Simulation summary

r²SCAN run on monoclinic HfO2 (P21/c, No. 14), hydrogen interstitial adjacent to an oxygen monovacancy (H(i)–V(O)), charge -1, on the O site with 4 Hf at 2.14 to 2.25 Å (remark: such values missed their lab check, which had only other elements; the frozen core may make Hf's shifts 10 to 20% too large) finished: initial-state chemical shift of the hafnium 4f binding energy for one atom 1.8 Å from the centre of the defect, referenced to the perfect lattice = -0.63 eV, initial-state chemical shift of the hafnium 4f binding energy for one atom 2.0 Å from the centre of the defect, referenced to the perfect lattice = -0.66 eV, initial-state chemical shift of the hafnium 4f binding energy for one atom 2.4 Å from the centre of the defect, referenced to the perfect lattice = -0.16 eV, initial-state chemical shift of the hafnium 4f binding energy for one atom 2.9 Å from the centre of the defect, referenced to the perfect lattice = -0.61 eV, initial-state chemical shift of the hafnium 4f binding energy for one atom 3.2 Å from the centre of the defect, referenced to the perfect lattice = -0.22 eV, initial-state chemical shift of the hafnium 4f binding energy for one atom 4.3 Å from the centre of the defect, referenced to the perfect lattice = -0.42 eV